Computed values

| compound | symmetry | functional | remark | local spin moment on Mo [μB] |
|---|---|---|---|---|
| molybdenum fluoride MoF5 | C2/m | LAK | - | 0.49 |
| molybdenum iodide MoI2 | Cmce | revTPSS | it relaxed far from the starting structure | 0.00 |